At the HSEsol level, Ag3Rh3Co6Al4 intermetallic (#8) (remark: doubtful: it includes the strain energy of another functional's geometry) shows an alloy formation enthalpy from the Pm parent compounds Rh3Co3Al2 and Ag3Co3Al2 of 60.72 meV per atom.